| compound | symmetry | system | method | remark | work function change relative to the clean surface [eV] |
|---|---|---|---|---|---|
| copper (Cu) | Fm-3m, cubic | solute Pd on the (111) surface, unreconstructed, with the A step (close-packed, with a square microfacet), on the vicinal (557) surface with terraces 12.4 Å wide, one Pd per 7.6 Å of step, with Pd in place of a top-layer Cu atom in the terrace's middle | PBEsol | converged only to about 0.04 eV | 0.06 |